- aqueous cleavage of the Si-N bond of Si(OPO(OH)2)(OH)2-NHSiH3 (a cluster model of nitride in phosphoric acid) by water (helped by NH3), 3 additional explicit water molecules, 1 M etchant, associative mechanism: LC-ωPBE-D3(BJ)/SMD//B3LYP-D4 (remark: this method missed its lab check; ωB97M-V's Si-N barriers are far below those from measured etch rates) ΔG‡ at 25 °C (maximum rise in G from the reactants or any prior minimum) 51.1 kJ mol⁻¹, log10 of the per-bond transition state theory rate in s⁻¹ at 25 °C in 1 M etchant 3.8
- wet-chemical step in which aqueous OH⁻ breaks the Si-Cl bond on post-halogen-etch silicon (modeled as the cluster Si(SiH₃)₃-Cl), 1 further explicit water, etchant at 1 mol/L, direct path with no adduct: r2SCAN-D4/SMD//B3LYP-D4 (remark: this method missed its lab check; rough, as its top isn't a saddle; with so few waters the barrier may be far off) ΔG‡ at 25 °C (maximum rise in G from the reactants or any prior minimum) 28.7 kJ mol⁻¹, log10 of the per-bond transition state theory rate in s⁻¹ at 25 °C in 1 M etchant 7.8
- aqueous cleavage of the Si-O bond of Si(C(CH3)3)(CH3)2-OSiH3 (a cluster model of a silylated oxide or low-k film) by F⁻, 3 additional explicit water molecules, 1 M etchant, associative mechanism: ωB97M-V/SMD//B3LYP-D4 (remark: this method missed its lab check) ΔG‡ at 25 °C (maximum rise in G from the reactants or any prior minimum) 106.1 kJ mol⁻¹, log10 of the per-bond transition state theory rate in s⁻¹ at 25 °C in 1 M etchant -5.8, log_10 of the per-bond second-order Eyring rate constant (M⁻¹ s⁻¹) at 25 °C in the dilute limit -5.8
- B–O bond scission by H₃PO₄(aq) in the B(OH)₂-OSi(OH)₃ cluster model of borosilicate glass, no further explicit waters, etchant at 1 mol/L, an alternative to the lowest path found, associative path: ωB97M-V/SMD//B3LYP-D4 (remark: this method missed its lab check) ΔG‡ at 25 °C (maximum rise in G from the reactants or any prior minimum) 54.3 kJ mol⁻¹
- SiF-Si bond at a vertex of a ten-atom silicon cage with H caps, as on Si(111), under oxidation by ClO⁻ in water, with 3 extra explicit solvent waters and 1 molar etchant, an alternative (concerted oxidation) to the lowest-lying pathway found: PBE0-D3(BJ)/SMD//B3LYP-D4 (remark: this method missed its lab check; rough, as a constrained structure stands in for a saddle; only the oxidant's O transfer was searched, and its Cl transfer may be much faster) ΔG‡ at 25 °C (maximum rise in G from the reactants or any prior minimum) 49.3 kJ mol⁻¹
- the aqueous cleavage of the Si-O bond of Si(OSiH3)F2-OSiH3 (a cluster model of SiO2) by OH⁻, 6 further explicit waters, etchant at 1 mol/L, an alternative to the lowest path found, associative path: LC-ωPBE-D3(BJ)/SMD//B3LYP-D4 (remark: this method missed its lab check) ΔG‡ at 25 °C (maximum rise in G from the reactants or any prior minimum) 74.3 kJ mol⁻¹
- the aqueous cleavage of the Si-O bond of SiF3-OSn(OH)3 (a cluster model of a silicate of Sn) by acid hydrolysis with H3O⁺, 3 further explicit waters, etchant at 1 mol/L, an alternative to the lowest path found, associative path: LC-ωPBE-D3(BJ)/SMD//B3LYP-D4 (remark: this method missed its lab check; the metal has fewer neighbors than in many solids, so may react far more easily than its film; the metal may hold too few waters; forms with a further bridge, which can be much lower, were left out) ΔG‡ at 25 °C (maximum rise in G from the reactants or any prior minimum) 39.9 kJ mol⁻¹
- aqueous oxidation of the Si-As bond of SiH2(OH)-AsH2 (a cluster model of arsenic-doped silicon) by H2O2 with HF, stepwise oxidation, alternative to the lowest path found, 3 added explicit waters, 1 M preassembled etchant: PBE0-D3(BJ)/SMD//B3LYP-D4 (remark: this method missed its lab check) ΔG‡ at 25 °C (maximum rise in G from the reactants or any prior minimum) 71.5 kJ mol⁻¹
- Ta–O bond cleavage in TaO(OH)₂-OTaO(OH)₂ (a cluster model of Ta₂O₅) by H₃PO₄ in aqueous solution, 2 additional explicit waters, etchant concentration 1 mol/L, via initial coordination of the entering group to the metal: r2SCAN-D4/SMD//B3LYP-D4 (remark: this method missed its lab check; a lower path may exist; the metal has fewer neighbors than in many solids, so may react far more easily than its film; the metal may hold too few waters; ωB97M-V's barriers on metals are below measured ones; forms with a further bridge, which can be much lower, were left out) ΔG‡ at 25 °C (maximum rise in G from the reactants or any prior minimum) 71.3 kJ mol⁻¹, log10 of the per-bond transition state theory rate in s⁻¹ at 25 °C in 1 M etchant 0.3
- aqueous cleavage of the Si-N bond of Si(SiH3)3-NHSiH3 (a cluster model of silicon-rich nitride) by water, in pure water, 3 extra waters treated explicitly, direct reaction without adduct formation, not the most favorable pathway found: LC-ωPBE-D3(BJ)/SMD//B3LYP-D4 (remark: this method missed its lab check; ωB97M-V's Si-N barriers are far below those from measured etch rates) ΔG‡ at 25 °C (maximum rise in G from the reactants or any prior minimum) 105.0 kJ mol⁻¹
- the aqueous cleavage of the Si-H bond of Si(OSiH3)2(SiH3)-H (a cluster model of silicon's native oxide) by HF with H3O⁺, 3 further explicit waters, etchant at 1 mol/L, its parts already together, associative path: r2SCAN-D4/SMD//B3LYP-D4 (remark: this method missed its lab check) ΔG‡ at 25 °C (maximum rise in G from the reactants or any prior minimum) 67.4 kJ mol⁻¹, log10 of the reaction rate per bond in 1/s from the Eyring equation at 25 °C with the preassociated etchant complex at 1 M 1.0
- Si-H bond oxidation by H₂O₂ in aqueous solution (Si cluster model Si(SiH₃)₃-H), 3 additional explicit waters, etchant concentration 1 mol L⁻¹, via a stepwise oxidation mechanism, not the lowest route located: ωB97M-V/SMD//B3LYP-D4 (remark: this method missed its lab check) ΔG‡ at 25 °C (maximum rise in G from the reactants or any prior minimum) 152.0 kJ mol⁻¹
- Si–N bond cleavage in Si(NHSiH₃)₂(OH)-NHSiH₃ (silicon nitride cluster model) via acid hydrolysis with aqueous H₃O⁺, explicit solvation by 3 further H2O, 1 mol dm⁻³ etchant, associative mechanism as an alternative to the lowest route found: PBE0-D3(BJ)/SMD//B3LYP-D4 (remark: this method missed its lab check; ωB97M-V's Si-N barriers are far below those from measured etch rates) ΔG‡ at 25 °C (maximum rise in G from the reactants or any prior minimum) 56.2 kJ mol⁻¹
- the aqueous oxidation of the Si-Si bond of SiF3-SiH3 (a cluster model of silicon) by ClO⁻, 3 further explicit waters, etchant at 1 mol/L, multistep oxidation: ωB97M-V/C-PCM//B3LYP-D4 (remark: this method missed its lab check; only the oxidant's O transfer was searched, and its Cl transfer may be much faster) ΔG‡ at 25 °C (maximum rise in G from the reactants or any prior minimum) 61.3 kJ mol⁻¹, log10 of the per-bond transition state theory rate in s⁻¹ at 25 °C in 1 M etchant 2.1
- Si–O bond cleavage in the low-k organosilicate cluster model Si(CH₃)₂(OH)–OSi(OH)₃ by HF with HCl in aqueous solution, associative alternative to the most favorable pathway found, 1 M etchant as a preformed complex, 3 added explicit waters: PBE0-D3(BJ)/SMD//B3LYP-D4 (remark: this method missed its lab check) ΔG‡ at 25 °C (maximum rise in G from the reactants or any prior minimum) 75.2 kJ mol⁻¹
- Ge–O bond cleavage in Ge(OH)₃-OSiH₃ (a cluster model of SiGe oxide) by H₃PO₄ in aqueous solution, no additional explicit waters, 1 M etchant, associative pathway: ωB97M-V/SMD//B3LYP-D4 (remark: this method missed its lab check) ΔG‡ at 25 °C (maximum rise in G from the reactants or any prior minimum) 44.2 kJ mol⁻¹, log10 of the per-bond transition state theory rate in s⁻¹ at 25 °C in 1 M etchant 5.1, log_10 of the per-bond second-order Eyring rate constant (M⁻¹ s⁻¹) at 25 °C in the dilute limit 5.1